Al5Se8 (F-43m) by DFT (PBEsol) → net magnetization 0.00 μB/atom
Ir$_{3}$Sn$_{5}$ intermetallic (P2$_{1}$/c) by hybrid DFT (HSE06) → calculated energy band gap 0.38 eV
hafnium nitride (Hf$_{4}$N) (Cmce), (221) slab by r²SCAN+rVV10 → vacuum work function 4.01 eV
hafnium oxide (Hf$_{2}$O) (P$\bar{3}$1m) by DFT (r2SCAN) → formation energy per atom -1.93 eV/atom
NaInP$_{2}$Se$_{6}$ (Fdd2), wavelength: 213, thickness: 1000, diameter: 30, bias: 2, gap: HSE06, bands: semilocal by HSE06, with r²SCAN's spin-orbit correction → calculated absorber energy bandgap (E$_{g}$) in the photodiode 2.44 eV
zirconium aluminum nitride (Zr$_{3}$Al$_{3}$N) (Fd$\bar{3}$m) by DFT (r2SCAN) → shear modulus 94 GPa, elastic modulus (E) 232 GPa
Ca2LaAgF8 (I4/mmm) by hybrid DFT (HSE06) → calculated energy band gap 5.56 eV
YNiC (P42/mmc), (101) surface, no spin by DFT (r2SCAN) → surface energy σ 1.87 J/m²
KSb2Se4 (P-1) by strained cells' stresses (r²SCAN+rVV10) → longitudinal modulus used as AMSET input 33 GPa
magnesium zinc selenide (MgZn$_{4}$Se$_{5}$) (P3m1) by hybrid DFT (HSE06) → static dielectric constant κ 8.6
Sr$_{2}$CoSi$_{2}$O$_{7}$ (P$\bar{4}$2$_{1}$m) by r²SCAN+U → lowest Γ-point optical vibrational wavenumber 72 1/cm
iron(II) oxide (FeO) (C2/c), temperature: 300 by Boltzmann equation in the hybrid HSE06 (remark: without scattering by spins) → HSE06-BTE ⟨κ$_{l}$⟩ at 300 K 8.15 W/m-K, lowest directional lattice thermal conductivity at 300 K from the Boltzmann transport equation with HSE06 6.09 W/m-K, ratio of maximum to minimum directional lattice thermal conductivity at 300 K from the Boltzmann transport equation with HSE06 1.54; vs measured: FeO (wustite, Fm-3m): thermal conductivity 10 W/(m K) (296 K)
barium manganese arsenide (BaMn$_{2}$As$_{2}$) (P$\bar{3}$m1) by DFT (r2SCAN) → V/N 25.1 Å³/atom
calcium copper tin oxide (CaCu$_{3}$Sn$_{4}$O$_{12}$) (Im$\bar{3}$) by r²SCAN+U → D$_{calc}$ 6.62 g/cc, formation energy with respect to competing phases 21 meV atom⁻¹
Ti$_{4}$Al$_{2}$ON (P$\bar{3}$m1) by phonons alone in r²SCAN, at 300 K → conduction-electron mean free path at 300 K calculated with r2SCAN plus any correction for spin-orbit interaction 4.1 nm, phonon-limited electrical resistivity at 300 K 46.35 μΩ-cm
titanium sulfide (Ti$_{4}$S) (P2/c) by DFT (r2SCAN) → D$_{calc}$ 4.32 g/cc, formation energy with respect to competing phases 171 meV atom⁻¹, energy of cohesion 4.90 eV/atom, total density of states (TDOS) at E$_{F}$ 0.75 per eV per atom
Mg$_{3}$Rh$_{4}$Cd intermetallic (R$\bar{3}$m), (11$\bar{2}$0) slab by DFT (r2SCAN) → vacuum work function 4.39 eV
Zn$_{2}$OS (I$\bar{4}$2d) by DFT (r2SCAN) → shear modulus 39 GPa, elastic modulus (E) 104 GPa
BaLu2O4 (Pnma) by DFT (r2SCAN) → static dielectric constant κ 17.8
Sn2Te3 (Pnma) by DFT (r2SCAN) → V/N 34.2 Å³/atom
Y$_{2}$Ni$_{3}$ intermetallic (Cmce), start: PBEsol by G0W0 from PBEsol → G0W0/PBEsol hot-electron lifetime at 2 eV 4.0 fs, electron IMFP at 2 eV from PBEsol-based G0W0 1.1 nm, quasihole lifetime at 2 eV from one-shot GW on top of PBEsol 3.4 fs, hot-hole inelastic scattering length at 2 eV by G0W0 starting from PBEsol 0.4 nm, electron IMFP at 5 eV from PBEsol-based G0W0 0.4 nm
barium lutetium molybdenum oxide (Ba$_{3}$Lu$_{2}$MoO$_{9}$) (P$\bar{3}$m1) by DFT (r2SCAN) (remark: without LO-TO splitting) → top zone-centre optical mode 788 1/cm
beta-diniobium nitride, wavelength: 747, thickness: 10 by r²SCAN+rVV10, from the optical spectrum → plasma frequency of the conduction electrons 3.92 eV
calcium arsenide (CaAs) (P$\bar{6}$2m) by DFT (r2SCAN) → formation energy per atom -1.29 eV/atom
cadmium manganese aluminum selenide (CdMnAl$_{4}$Se$_{8}$) (P$\bar{4}$) by r²SCAN+rVV10 → net magnetization 0.00 μB/atom
orthorhombic praseodymium scandate by a model fitted to full electron-phonon transport (PBEsol, on bands fitted to HSE06's) → n-type PF_max (averaged over directions, model fitted to full electron-phonon matrix elements) 5.2 μW/(cm K²)
Fe13Pt3 (Pm-3m) by DFT (r2SCAN) → V/N 12.7 Å³/atom
CdGaSbTe (R3m) by DFT (r2SCAN) → D$_{calc}$ 5.62 g/cc, formation energy with respect to competing phases 44 meV atom⁻¹, energy of cohesion 2.54 eV/atom
LiSrGa$_{4}$ intermetallic (P$\bar{6}$m2) by DFT (r2SCAN) → net magnetization 0.00 μB/atom
calcium cobalt fluoride (CaCoF$_{6}$) (R$\bar{3}$), temperature: 300, grain: 20 by Boltzmann equation in r²SCAN+U (remark: without scattering by spins) → average lattice thermal conductivity at 300 K from the Boltzmann transport equation with r2SCAN+U 1.82 W/m-K, lattice thermal conductivity along the least conductive direction at 300 K (BTE, r2SCAN+U) 1.55 W/m-K, lattice thermal conductivity anisotropy κ$_{max}$/κ$_{min}$ at 300 K (r2SCAN+U, BTE) 1.52, direction-averaged κ$_{L}$ for 20 nm grains at 300 K from the r²SCAN+U phonon BTE 1.23 W/m-K
yttrium indium nitride (YInN$_{2}$) (Pna2$_{1}$) by DFT (r2SCAN) → net magnetization 0.00 μB/atom
holmium platinum antimonide (HoPt$_{7}$Sb$_{2}$) (I4/mmm) by r²SCAN, with independent particles → film k at 193 nm 1.81, film RI at 193 nm 1.67, thickness for OD 3 at 193 nm 60 nm